Computed values

According to DFT (PBEsol), MgYNO (space group P4/mmm) has an elastic modulus C33 of 355.8 GPa, an elastic modulus C44 of 119.8 GPa, a VRH Poisson's ratio of 0.205, a speed of sound (longitudinal, polycrystalline) of 8.094 km s⁻¹, a transverse sound velocity vt of the polycrystalline aggregate of 4.928 km s⁻¹ and a Debye temperature (elastic) of 698.2 K. At the PET-OMat-S (machine-learned potential) level, Ta3Nb2CN4 (space group P-6m2) shows a lowest Γ-point phonon frequency excluding acoustic modes (imaginary reported as negative) of 79.83 cm-1.